compound, space group, functional, ΔE_f [eV atom⁻¹]
MgNi2Sn, Fm-3m, hybrid DFT (HSE06), -0.33